Simulation summary

MgK2Br2Cl2 in I4/mmm, tetragonal by DFT (PBEsol) => Debye temperature from elastic constants 212.9 K
MgTiAu4 in Cmmm by DFT (PBEsol) => Debye temperature from elastic constants 235.5 K
KScBi2O6 in R3 by DFT (PBEsol) => Debye temperature from elastic constants 348.7 K
AgLi3Cl4 in R3m, rhombohedral by WC => Debye temperature from elastic constants 155.4 K
PdIrCoY4 in P2/m, monoclinic by r2SCAN meta-GGA => Debye temperature from elastic constants 256.7 K
Al2Ga2P3Sb in Cm, monoclinic by MACE-MPA-0+D3(BJ) (machine-learned potential) => Debye temperature from elastic constants 370.6 K
HfLi2K2Se4 in C2/m, monoclinic by r2SCAN meta-GGA => Debye temperature from elastic constants 253.2 K
GaVO4 in Pnc2 by DFT (PBEsol) => Debye temperature from elastic constants 562.2 K